First-principles data

* cotunnite strontium difluoride, (0 1 0) facet, film 3.8 angstroms in thickness: HSE06@PBE VBM depth below vacuum 10.2 eV; vs experiment: SrF2 (Fm-3m): ionisation energy 10.96 eV (printed as work function, counted from valence band top)
* CdI2-type magnesium dichloride, nanosheet, number of layers: 1: r2SCAN+rVV10 calculated direct band gap 6.980 eV; vs experiment: bulk MgCl2 (R-3m): band gap 9.2 eV
* SrCaPCl (space group P4/mmm, tetragonal), (1 1 0) facet, film 9.1 angstroms in thickness: PBEsol calculated direct band gap 0.679 eV
* ordered Ga0.5Al0.5N (space group Cm, monoclinic), Sn incorporated on the Al sublattice (Sn_Al) (site 2 of 3), doped with 11.1% tin: PBEsol a 11.70 Å, lattice parameter b 3.174 Å, lattice parameter c 7.538 Å, avg. dopant–NN distance (4 neighbors) 2.114 Å, lattice volume change on a per-atom basis 3.121 %
* strontium titanium oxide (SrTiO3) (space group P4/mmm, tetragonal), Cl incorporated on the O sublattice (Cl_O) (site 2 of 2), biaxial ε_∥ = +1.5% on (001), doping level 1/18: PBEsol a 3.954 Å, lattice parameter c 4.019 Å, avg. dopant–NN distance (2 neighbors) 2.350 Å, lattice volume change on a per-atom basis 4.250 %
* ZrSiC2 (space group P6_3mc, hexagonal), (11-20) facet, film 5.0 angstroms in thickness: PBEsol electron affinity χ 3.7 eV
* FeTeS (space group Pmn2_1, orthorhombic), (0 1 0) facet, film 19.4 angstroms in thickness: PBE (remark: doubtful) WF 5.0 eV
* cadmium metastannate (CdSnO3) (space group R32, rhombohedral), neutral Sn vacancy defect (Vac_Sn), supercell of 30 atoms: PBEsol total spin moment m_s of the cell 4 μB, highest spin moment of any atom 0.477 μB
* tantalum metal (Ta) (space group Im-3m, cubic): vdW-DF-cx density of states within about 0.4 eV of the Fermi energy 1.268 states/eV per atom
* ordered Ba0.5Ca0.5Pd2As2 (space group I4/mmm, tetragonal): WC (remark: doubtful: it includes the strain energy of another functional's geometry) E_mix (ref. BaPd2As2 and CaPd2As2, both P4/mmm) 14.76 meV per atom
* ordered GaP0.5As0.5, thin (100)-oriented layer, ~8 Å thick ({11-20} of the parent hexagonal lattice), outermost As replaced by Sb: HSE06@PBE calculated band gap 2.0 eV
* zirconium(IV) sulfide (ZrS2), nanosheet: HSE06 electron affinity χ 5.1 eV